Computed values

At the r2SCAN+rVV10 level, the reaction Ru(tmm)(CO)3 → C7H5O3Ru* + H* (by C-H scission; Ru(tmm)(CO)3 = tricarbonyl(trimethylenemethane)ruthenium) at a full inhibitor layer of acetylacetone (enol) (bound by Hacac → C5H7O2* + ½ H2; 2.5 per nm²), less one molecule per cell, on clean (0001) surface of ruthenium (supercell area of 1.57 nm²) (remark: not checked against measurements) shows a reaction energy (from the separated reactants to the adsorbed products) of -2.79 eV.